DFT results

crystal	case	functional	net charge of the adsorbed species by Bader analysis [e]	ΔΦ (after minus before adsorption) [eV]	maximum harmonic vibrational wavenumber of the adsorbate [1/cm]
Mo(CH2CHCH2)Cp(CO)2 adsorbed on Mo(110) precovered with 9.1 O per nm²	1.75 nm² surface supercell	rev-vdW-DF2	-2.24	-0.87	3156